Q: What does WC give for half-Heusler NiMnSb (F-43m) (+2.25% biaxial strain in the (001) plane)?
A: The net magnetic moment is 1.33 μB per atom.
When unstrained NiMnSb (cubic, F-43m) is measured, the saturation moment per atom is 1.31 μB (low temperature).

Q: What does rVV10 give for CO2 (Pa-3) (external pressure of 3 GPa)?
A: The calculated band gap is 6.69 eV.

Q: What does GGA-PBEsol give for Cs2Li2HfS4 (C222)?
A: The hole mass (harmonic mean over directions) is 1.262 m_e.

Task: estimate the GGA-PBEsol result for Ir3Ni2Cu (P3m1).
Answer: density of states within about 0.2 eV of the Fermi level 1.357 states/eV per atom

Task: estimate the MS1 result for MnFe8Pd3 (Pmmm).
Answer: volume 12.9 Å³ per atom

Task: estimate the r²SCAN result for VSiC2 (P3m1).
Answer: formation energy -0.09 eV per atom

Q: What does HSE give for Al2CuAgO4 (P-6m2)?
A: The calculated smallest direct gap is 3.460 eV, the shear modulus (Hill average) is 69.39 GPa, the Young's modulus (Hill average) is 184.1 GPa, the elastic constant C11 is 310.3 GPa, the elastic constant C12 is 83.66 GPa and the elastic constant C13 is 74.78 GPa.

Task: estimate the r²SCAN result for GaAl2BAs4 (Imm2).
Answer: formation energy 0.04 eV per atom

Q: What does r²SCAN give for IrAg2CuAl4 (P3m1) (+1% isotropic strain within the (0001) plane)?
A: The strain normal to the (0001) plane is -0.813 %.

Task: estimate the mBEEF result for ordered In0.6Al0.4P0.6Sb0.4 (Imm2).
Answer: mean electron effective mass 0.11 electron masses

Q: What does r²SCAN give for Mo4Co3Ir (Pmm2)?
A: The volume is 13.3 Å³ per atom.

Task: estimate the MACE-MPA-0 (machine-learned potential) result for WRuCu (I4mm) (remark: doubtful: the cell is unstable against strain in DFT).
Answer: elastic constant C11 242.3 GPa, elastic constant C12 273.4 GPa, elastic constant C13 219.8 GPa, elastic constant C33 433.9 GPa and elastic constant C44 109.9 GPa

Task: estimate the r²SCAN result for Ba3In2O6 (I4/mmm).
Answer: calculated smallest direct gap 1.930 eV

Task: estimate the GGA-PBEsol result for AgAlSe2O8 (C2/m) (external pressure of 4 GPa) (remark: doubtful).
Answer: hole mass (harmonic mean over directions) 1.913 m_e

Task: estimate the GAM result for SrZrF6 (R-3).
Answer: formation energy -3.81 eV per atom

Q: What does PET-OMAD-S (machine-learned potential) give for TaZn7 (Fm-3m) ([111] axis strained uniaxially by -1.5%)?
A: The volume is 14.4 Å³ per atom.

Q: What does PET-OMat-S (machine-learned potential) give for Sn5S2Se2Te (R3m)?
A: The lowest optical phonon at the zone centre (negative if imaginary) is 17.65 cm⁻¹.

Q: What does GGA-PBEsol give for Pt2CoPdNi4Si4 (Amm2) (+1% isotropic strain within the (001) plane)?
A: The density of states within about 0.4 eV of the Fermi level is 0.377 states/eV per atom, the energy relative to the unstrained cell is 2.456 meV/atom and the mean in-plane stress, positive in tension is 3.157 GPa.

Task: estimate the SCAN result for Bi2FeScO6 (P4/mmm).
Answer: calculated band gap 0.00 eV

Q: What does GGA-PBEsol give for Ti2Cr2N3 (I4/mmm) (+6.75% shear, axes [110] and [001])?
A: The density of states within about 0.2 eV of the Fermi level is 0.591 states/eV per atom, the energy relative to the unstrained cell is 18.58 meV/atom and the shear stress is 9.313 GPa.

Task: estimate the MACE-MPA-0 (machine-learned potential) result for MgSnP2O8 (C2/m).
Answer: bulk modulus 73 GPa

Task: estimate the MACE-MPA-0 (machine-learned potential) result for WAl8 (I4/mmm).
Answer: formation energy -0.01 eV per atom

Task: estimate the WC result for TiHf2VO8 (C222).
Answer: net magnetic moment 0.08 μB per atom

Task: estimate the EAM (force field) result for Ni8AgAu (P2/m) (remark: without LO-TO splitting).
Answer: highest zone-center phonon frequency 289 cm⁻¹

Q: What does optB88-vdW give for Ga2Al5N4Bi3 (R3m) (remark: doubtful: it includes the strain energy of another functional's geometry)?
A: The formation energy is -0.58 eV per atom.

Q: What does r2SCAN+D3(BJ) give for alpha-As (+2.4% isotropic strain within the (0001) plane)?
A: The calculated band gap is 0.00 eV.
In experiments on unstrained As (amorphous), the band gap is 1.18 eV (300 K).

Task: estimate the MVS result for OsRhPtNi (Pmmm) (+3.6% biaxial strain in (010), no Poisson relaxation).
Answer: density of states within about 0.2 eV of the Fermi level 1.569 states/eV per atom and mean Fermi velocity 2.858 10⁵ m/s

Q: What does TPSS give for TaV2C2 (Cmc21) (remark: doubtful: it includes the strain energy of another functional's geometry)?
A: The formation energy is -0.57 eV per atom.

Task: estimate the HSE06+D3(BJ) result for C4H6O (C2/c) (remark: without LO-TO splitting).
Answer: highest zone-center phonon frequency 3167 cm⁻¹

Task: estimate the GGA-PBEsol result for CsVI6 (F-43m).
Answer: volume 40.8 Å³ per atom

Task: estimate the SevenNet-0 (machine-learned potential) result for Pd4Ni4Pt (I4/mmm).
Answer: volume 13.6 Å³ per atom

Task: estimate the GGA-PBEsol result for Li5AgCu (Imm2).
Answer: volume 15.3 Å³ per atom